Calculated properties

optB88-vdW//rev-vdW-DF2 predicts that CH₃C(C)C(C)CH₃* → CH₃C(C)C(C)CH₂* + H* on Ru(101̄1) (remark: the same calculation in rev-vdW-DF2 missed its lab check) has an activation energy from the adsorbed reactant of 0.93 eV. DFT-HSE06 gives Gd-substituted wurtzite Al₀.₆₇Sc₀.₃₃N (12.5% cation-site substitution) (relaxed lattice parameters and positions (zero stress), one Al₂₆Sc₁₆Gd₆N₄₈ SQS, no configurational averaging) (remark: the same calculation in r2SCAN+rVV10 missed its lab check) a piezoelectric coupling coefficient kt^2 of 21.6 %. optB88-vdW//rev-vdW-DF2 predicts that the reaction CNC(CH3)NCO* → CH3C(N)NC* + CO* on Ir(111) (remark: not checked against measurements) has a reaction energy at infinite separation of the adsorbed species of -0.33 eV. DFT-r2SCAN gives a Zn atom (bonded to 4 O; to 5 O without the defect; 2.67 Å from the defect) at an O vacancy holding two H (charge 0; as two H on metals; the missing O was bonded to 2 In, 1 Ga and 1 Zn; nearest metals In at 1.6 Å, Ga at 1.8 Å, Zn at 2.7 Å, In at 3.3 Å and Ga at 3.8 Å) in amorphous indium gallium zinc oxide with an atomic ratio of In:Ga:Zn = 1:3:2 (remark: such values missed their lab check; a learned potential made the glass; the structure isn't a minimum in HSE06; includes a lasting rearrangement of the glass) an electric quadrupole interaction constant C_Q(⁶⁷Zn) of 29.3 MHz and a quadrupole asymmetry parameter η of 0.14. HSE06 ΔSCF on r²SCAN geometries gives the Li-N pair (Liᵢ–N_O) in wurtzite ZnO [No. 186] (charge 0, atom: Zn with 3 O at 1.94 to 2.04 Å, 1 N at 1.96 Å and 1 Li at 2.40 Å, 2.0 Å from the defect) (remark: such values missed their lab check, which had only other elements) a ΔBE(Zn 2p) vs. defect-free bulk of -0.27 eV. HISS gives a Pb atom occupying a Hf lattice site (Pb_Hf) in monoclinic HfO₂ (spin-polarized, total moment 1 μB at charge state -1 and 0 μB at charge state -2) (remark: one charge is never the lowest (negative U); the host also self-traps holes; such values missed their lab check) an Eem for hole capture at q = -2 (vertical, if radiative) of 2.55 eV and a vertical valence-band-to-defect transition energy, initial charge -1 of 4.87 eV. DFT-r2SCAN predicts that TiN [No. 225] (shear plane (110), shear direction [11̄0], constant isotropic confining pressure 4 GPa, all other stresses relaxed, stress and strain zeroed after pressurization) (remark: past the first instability in r2SCAN) has a length of the most stretched Ti–N bond at 14% shear strain of 2.292 angstrom, a length of the most stretched Ti–N bond at 17.5% shear strain of 2.350 angstrom, a length of the most stretched Ti–N bond at 21% shear strain of 2.410 angstrom, a length of the most stretched Ti–N bond at 24.5% shear strain of 2.472 angstrom and a length of the most stretched Ti–N bond at 28% shear strain of 2.535 angstrom. r²SCAN-D4//ωB97X-D3(BJ) predicts that the gas-phase reaction e + AlF₃(CO) → AlF₂(CO) + F⁺ + 2e (remark: not checked against measurements) has a thermochemical threshold at 0 K of 24.07 eV. r²SCAN+rVV10 gives the reaction SiH3(g) + H* → SiH4(g) (abstraction by a radical) at a surface Ge atom next to Ge on H-covered Si(001)-2×1 (2.36 nm² cell) (remark: not checked against measurements) an energy of adsorption before reaction, with negative values for bound states of -0.20 eV, a net reaction energy including product desorption, from separated reactants to separated products of -0.77 eV, a ΔE_rxn from the separated reactants to the adsorbed products, prior to desorption of -0.99 eV and a product desorption energy of 0.22 eV. rev-vdW-DF2 predicts that surface-bound SiH₂Br₂ on silicon-terminated TaSi₂(101̄2) (remark: this method missed its lab check on binding energies; some starts fell apart, so it may be short-lived) has a harmonic Gibbs free energy of adsorption at 10 Pa and 200 °C of 0.28 eV, a harmonic Gibbs free energy of adsorption at 10 Pa and 300 °C of 0.54 eV and a harmonic Gibbs free energy of adsorption at 10 Pa and 400 °C of 0.80 eV. B2GP-PLYP-D3(BJ)//ωB97X-D3(BJ) gives the gas-phase dissociative ionization e⁻ + AlMe2(OEt) → AlMe(OEt) + CH3⁺ + 2 e⁻ (remark: not checked against measurements) a thermochemical threshold at 0 K of 13.22 eV. HISS gives an O vacancy near the o-Hf₀.₅Zr₀.₅O₂(100)/a-SiO₂ interface (0.3 Å into the orthorhombic Hf0.5Zr0.5O2 from interface 1, total charge +1, reaction: H in the O vacancy → the vacancy + H on a nearby anion) (remark: one path at one site in one model; not checked against measurements) a forward activation energy of 1.49 eV, an Ea,rev of 0.90 eV and a reaction energy, ΔE of 0.59 eV.